Computed values

[RPBE at r2SCAN's lattice] diamond cubic Si in Fd-3m, interstitial Cl, charge +1, C2 symmetry (remark: further local modes may be missing): mean distance from Cl to 2 Si neighbours (for the defect's Cl, 64-site cell, one k-point) = 2.166 Å